Calculated properties

- amorphous Si3N4 with 4.3 NH2 and 4.3 NH per nm², C atom (in a molecule with no bond to the surface; bonded to 3 H and C) of intact adsorbed EtOH, coverage 0.86 per nm²: HSE06 ΔSCF on r²SCAN+rVV10 geometries (remark: its lab check passed, but had no case like this; one small patch, and a learned potential made the glass; the surface is metastable, as it has a lower form) core-level C 1s binding energy (from the vacuum level of the adsorbate-free surface, calibrated to one measured line) 289.32 eV
- NH₃* dissociation to NH₂* and H* on the PhEt-covered Mo(321) surface (1.2 PhEt/nm²), 1.67 nm² cell, PhEt: ethylbenzene: harmonic transition-state theory on rev-vdW-DF2 (remark: this method missed its lab check on clean surfaces' barriers; any barrier to entering the layer is left out) log10 of the reaction probability per collision from the gas (300 °C, if the layer doesn't block it) 0.0
- the aqueous oxidation of the Si-C bond of Si(OH)2F-CH2SiH3 (a cluster model of SiC or SiCO) by H2SO5, 3 further explicit waters, etchant at 1 mol/L, its parts already together, multistep oxidation: ωB97M-V/SMD//B3LYP-D4 (remark: this method missed its lab check) Gibbs energy of the reactant complex relative to the separated reactants (25 °C) 19.7 kJ/mol, Gibbs energy of the first transition state relative to the separated reactants (Si-O forms and H transfer, 25 °C) 69.8 kJ/mol, Gibbs energy of the intermediate relative to the separated reactants (adduct, 25 °C) 65.8 kJ/mol, Gibbs energy of the product complex relative to the separated reactants (25 °C) -296.4 kJ/mol
- amorphous In-Zn oxide (In:Zn = 1:5), Zn atom (bonded to 4 O; 3.31 Å from the defect) at interstitial H (charge -1; as H on metal; nearest metals Zn at 1.6 Å, Zn at 1.8 Å, Zn at 2.2 Å, Zn at 3.3 Å and Zn at 3.3 Å): LAK on r²SCAN geometries (remark: such values missed their lab check; a learned potential made the glass; usually not the lowest form at this charge; includes a lasting rearrangement of the glass) quadrupole coupling C_Q of ⁶⁷Zn -26.8 MHz
- pristine (111) facet of Pt, ordered monolayer of the sulfonic acid C10H5F17O3S (R-SO3H → RSO3* + ½ H2, R = 1H,1H,2H,2H-perfluorodecyl), 2.5 molecules per nm², 1 per cell: r²SCAN+rVV10 on rev-vdW-DF2 geometries (remark: this kind of calculation missed its lab check; such changes were mostly too negative) change in work function on coating -0.38 eV
- AlAs (F-43m), under a constant hydrostatic tension of 2 GPa, in tension along [100], other stresses relaxed, stress and strain counted from the hydrostatic state: r²SCAN distance between the Al-As neighbours that the load stretches most (at 0% tensile strain) 2.480 Å, distance between the Al-As neighbours that the load stretches most (at 1% tensile strain) 2.484 Å, distance between the Al-As neighbours that the load stretches most (at 2.5% tensile strain) 2.489 Å, distance between the Al-As neighbours that the load stretches most (at 5% tensile strain) 2.500 Å, distance between the Al-As neighbours that the load stretches most (at 7.5% tensile strain) 2.513 Å, distance between the Al-As neighbours that the load stretches most (at 10% tensile strain) 2.527 Å
- NbN (Fm-3m), under a constant hydrostatic tension of 2 GPa, in tension along [100], other stresses relaxed, stress and strain counted from the hydrostatic state: RPBE (remark: in r2SCAN the structure is unstable, or nearly so, even before it's strained) true tensile stress (at 15% tensile strain) 23.0 GPa
- amorphous In-Ga-Zn oxide (In:Ga:Zn = 1:1:2), Zn atom (bonded to 4 O; 3.60 Å from the defect) at an O vacancy (charge +2; the missing O was bonded to 1 Ga and 3 Zn; nearest metals Zn at 2.1 Å, Zn at 2.3 Å, Ga at 2.9 Å, Zn at 2.9 Å and Zn at 3.4 Å): LAK on r²SCAN geometries (remark: such values missed their lab check; a learned potential made the glass) quadrupole coupling C_Q of ⁶⁷Zn 25.1 MHz
- hydroxyl-covered monoclinic HfO₂(1̄11) with OH densities of 2.3 nm⁻² (terminal) and 2.3 nm⁻² (bridging), C atom (in C4H10Ga; bonded to 2 H, C and Ga; one of 2 alike) of the adsorbed product of the step O-H* + GaEt3 → O-GaEt2* + C2H6, coverage 0.76 per nm²: HSE06 ΔSCF on r²SCAN+rVV10 geometries (remark: not checked against measurements; the product may have lower forms) core-level C 1s binding-energy shift (relative to C bonded to 2 H, C and Ga in gaseous GaEt3) -0.72 eV
- diamond cubic silicon (Fd3̄m), S_Si-Te_Si complex, charge +1, spin 1/2, about Cs symmetry, nucleus: Si with 4 Si at 2.35 to 2.37 Å, 3.75 Å from the atom with the most spin, mean of 2 alike: HSE (remark: probably depends on the cell's size; sensitive to the k-mesh; the isotropic part lacks core polarization) principal ²⁹Si hyperfine value (smallest in size) -16.3 MHz, principal ²⁹Si hyperfine value (middle in size) -17.4 MHz, principal ²⁹Si hyperfine value (largest in size) -19.3 MHz
- interstitial O near the interface of Al2O3 on GaN(0001), 2.9 Å into the amorphous Al2O3 from interface 2, the N face, (000-1), of GaN against Al2O3, bonded to 2 Al + 1 O at charge 0, bonded to 4 Al at charge -2: HSE (remark: one site in one model; its depth differs with its charge) net spin moment (charge state -1) 1 μB, length of the O atom's shortest bond, to Al (charge state -1) 1.904 Å, intrinsic atomic orbital (IAO) charge of the O atom (charge state -1) -0.52 e, largest Hirshfeld spin of one atom, on O (charge state -1) 0.69 μB
- α-cristobalite SiO2(101) with 4.9 single silanols per nm², reaction O-Co(C5H5)* + MeOH → O-Co(OMe)* + CpH (co-reactant's ligand exchange; following O-H* + CoCp2 → O-Co(C5H5)* + CpH; the grafted Co is bonded to one O and one OH of the surface), 1.63 nm² cell: RPBE//r²SCAN+rVV10 (remark: not checked against measurements; its electronic state is in doubt; the reference surface isn't in its lowest form; the reference surface relaxed to a lower form) adsorption energy before reaction (negative if bound) -0.62 eV
- water attack on Si(SiH₃)₃-H (a cluster analogue of silicon) with Si–H bond rupture in aqueous media, no further explicit waters, etchant at 1 mol/L, direct path with no adduct: DLPNO-CCSD(T)/CBS//B3LYP-D4 plus ωB97M-V/SMD solvation (remark: this method missed its lab check) Gibbs energy of the reactant complex relative to the separated reactants (25 °C) 11.4 kJ/mol, Gibbs energy of the transition state relative to the separated reactants (Si-O forms, Si-H breaks and H transfer, 25 °C) 203.4 kJ/mol, Gibbs energy of the product complex relative to the separated reactants (25 °C) -18.6 kJ/mol
- ring-opening step cyclo[CCHCHCHCHCH]* -> CHCHCHCHCHC* on the Co(0001) surface: harmonic transition-state theory on RPBE//rev-vdW-DF2 log10 of the forward rate constant in s⁻¹ (200 °C) 5.0, log10 of the forward rate constant in s⁻¹ (300 °C) 6.4, log10 of the forward rate constant in s⁻¹ (400 °C) 7.3, log10 of the backward rate constant in s⁻¹ (300 °C) 7.4
- S-for-anion substituted P42/nmc HfO₂, 1.56% of the anion sites, stress-free, Hf32O63S cell: LDA (remark: the same calculation in r2SCAN+rVV10 missed its lab check; the tetragonal cell is distorted, and is tetragonal only on average; the cell is held, and may deform if free; functionals disagree widely) mean static permittivity (at fixed strain) 30.8, lowest principal static permittivity (at fixed strain) 19.6, middle principal static permittivity (at fixed strain) 35.1, highest principal static permittivity (at fixed strain) 37.7
- H-covered Ge(001)-2×1, reaction GaCH3(g) + H* → GaH(CH3)* (insertion in a surface bond) at a surface Sn atom next to Ge, 2.56 nm² cell: HSE06-D3(BJ)//r²SCAN+rVV10 with a ωB97M-V cluster correction (remark: not checked against measurements) adsorption energy before reaction (negative if bound) -0.38 eV, reaction energy (from the separated reactants to the product) -1.46 eV
- aqueous conversion of [AsO2(C2O4)(OH)]²⁻ (distorted tetrahedral, singlet, ligand bound by 1 carboxyl O) to [As(C2O4)(OH)5]²⁻ (octahedral, singlet, ligand bound by 1 carboxyl O), balanced by liquid water; ligand, in any protonation state: oxalate: PBE0-D3(BJ)/SMD//B3LYP-D4 with no outer waters (remark: not checked against measurements) standard Gibbs energy change at 25 °C 25.8 kJ/mol
- unsupported 8-cation-layer Hf₀.₅Zr₀.₅O₂ (112) slab cleaved from the tetragonal P42/nmc phase, indexed on a 3.6 × 3.6 × 5.2 Å cell, Hf and Zr in alternate planes, with 3 HCl taken up on each face per 37 Å² cell: r²SCAN+rVV10 (remark: not checked against measurements; it may have no barrier to the lower form; sensitive to the arrangement of H; only metastable) mean bond length of Cl bound to 1 cation (at the face with the higher vacuum level) 2.63 Å, mean Bader charge of Cl bound to 1 cation (at the face with the higher vacuum level) -0.67 e, mean bond length of Cl bound to 3 cations (at the face with the higher vacuum level) 2.73 Å, mean Bader charge of Cl bound to 3 cations (at the face with the higher vacuum level) -0.69 e, mean bond length of O bound to 3 cations (at the face with the higher vacuum level) 2.06 Å, mean Bader charge of O bound to 3 cations (at the face with the higher vacuum level) -1.29 e
- beta-gallium oxide, C_O-Hf_Ga complex, charge -1, on the Ga site with 6 O at 1.94 to 2.08 Å and the O site with 4 Ga at 1.87 to 2.08 Å, atom: Ga with 1 C at 1.92 Å and 5 O at 1.93 to 2.48 Å, 1.9 Å from the defect: r²SCAN ΔSCF (remark: such values missed their lab check, which had only other elements) core-level Ga 2p binding-energy shift (relative to the same site in the perfect crystal) -1.08 eV, core-level Ga 2p binding-energy shift (relative to the mean over Ga's sites in the perfect crystal) -1.12 eV, initial-state part of the Ga 2p shift (relative to the same site in the perfect crystal) -0.73 eV, final-state (screening) part of the Ga 2p shift (relative to the same site in the perfect crystal) -0.35 eV
- hydroxylated α-Al2O3(0001), with 15.3 bridging OH per nm², band of the O-H stretch of OH bonded to two Al (the lower in wavenumber of 2 such; one mode per cell) at the reacting site before the step Ru(chd)(CO)3 → Ru(chd)(CO)2* + CO (chd = 1,3-cyclohexadiene), 1.4 nm² cell: rev-vdW-DF2 (remark: not checked against measurements) infrared intensity (per cell, field normal to the surface) 6.3 km/mol
- gas-phase reaction TiCl₄ + HBr → TiBrCl₃ + HCl: r²SCAN-D4//ωB97X-D3(BJ) (remark: the same calculation in ωB97M-V missed its lab check on transition metals' reaction enthalpies) reaction enthalpy at 298 K 0.1 kJ/mol
- decomposition of chemisorbed or physisorbed CH₃C(CH₂)NCCHN to surface-bound CH₃C(CH)NCCHN and H on Co/Si-terminated CoSi₂(110): harmonic transition-state theory on rev-vdW-DF2 (remark: this method missed its lab check on barriers) log10 of the forward rate constant in s⁻¹ (200 °C) 10.7, log10 of the forward rate constant in s⁻¹ (300 °C) 11.2, log10 of the forward rate constant in s⁻¹ (400 °C) 11.5, log10 of the backward rate constant in s⁻¹ (300 °C, per site at unit coverages) 9.8
- rutile (titanium dioxide), point defect Os_Ti, net spin 0 μB at charge +4 and 1 μB at charge +3: HSE (remark: an unsure charge correction; depends on the cell's size; such values missed their lab check) relaxation energy (charge +4, from the geometry of charge +3) 0.82 eV, Huang Rhys factor (charge +4, from the geometry of charge +3) 23, effective phonon energy (charge +4, along the +4/+3 configuration coordinate) 28 meV, relaxation energy (charge +3, from the geometry of charge +4) 0.83 eV, Huang Rhys factor (charge +3, from the geometry of charge +4) 24, effective phonon energy (charge +3, along the +4/+3 configuration coordinate) 27 meV
- amorphous oxide with a metal composition of In:Ga:Zn = 3:1:1, In atom (bonded to 5 O; 3.88 Å from the defect) at an O vacancy with one H 2.9 Å away (charge -1; as H on metal; the missing O was bonded to 2 In, 1 Ga and 1 Zn; the metals nearest to the vacant site are Ga at 1.4 Å, In at 2.0 Å, In at 2.2 Å, Zn at 2.4 Å and Ga at 3.2 Å): r²SCAN (remark: such values missed their lab check, which had only other elements; a learned potential made the glass; the structure isn't a minimum in HSE06; it may ionize in a larger cell; metals trap two of the electrons, and in HSE06 such forms are almost never as stable as charge +1) quadrupole coupling C_Q of ¹¹⁵In 309 MHz, field-gradient asymmetry η 0.30